DFT results

* Zn4S3Se (No. 115), under 16 GPa: CHGNet 0.3.0 (machine-learned potential) atomic volume 17.9 Å³ per atom
* SrCaTi2N4 (No. 99): DSH calculated electronic band gap 2.23 eV
* Hf3MnO (Pm-3m): AM05 atomic volume 16.1 Å³ per atom
* GaAl2BSb4 (No. 25): DFT-HSE06 calculated Eg (direct) 0.776 eV